DFT results

At the LDA on r2SCAN+rVV10 geometries level, the 180° domain wall on the (11-20) plane in wurtzite Al0.750Lu0.250N (the armchair inversion boundary, one random arrangement of 240 sites) (remark: not checked against measurements) shows a domain wall energy of 263 mJ/m² and an average barrier to domain-wall displacement by one step with the wall constrained to stay planar of 189 mJ/m². At the RPBE//rev-vdW-DF2 level, CH3C(CH)CHC(CH2)CH3 adsorbed on Ru(10-15) with an O precoverage of 13.3 nm⁻² (1.35 nm² cell) (remark: the same calculation in rev-vdW-DF2 missed its lab check on clean surfaces; the layer rearranges into a higher form than its reference, and a lower one may exist; the search may have missed a lower arrangement of the layer) shows a ΔE_form (ref. CH4(g) and H2(g)) of 10.52 eV and a change in adsorbate binding energy from the clean surface (positive = weakened, negative = strengthened) of 3.59 eV. According to PBEsol ΔSCF on r2SCAN+rVV10 geometries, a C atom (bonded to 2 C and F; one of 2 alike) of intact adsorbed hexafluorobutadiene on clean m-HfO2(-111) (coverage 0.76 per nm²) (remark: not checked against measurements; at best metastable, as a reacted form is lower) has a ΔBE(C 1s) vs. gas-phase C4F6 C bonded to 2 C and F of -1.84 eV. At the r2SCAN on r2SCAN+rVV10 geometries level, a surface Ir atom (bonded to H and 9 Ir, and to C of the adsorbate; 0.1 Å above the adsorbate-free surface's top heavy atom) beside reacted dicobalt hexacarbonyl tert-butylacetylene (split into C10H9Co2O4 (on Ir), 2 × CO (on Ir) and H (on Ir)) on bare (111)-oriented iridium surface (coverage 0.63 per nm²) (remark: other products may be lower) shows an atoms-in-molecules (AIM) charge on Ir in the ground state of 0.11 e and a Bader charge on Ir in the core-hole state, including the charge of the hole of -0.05 e.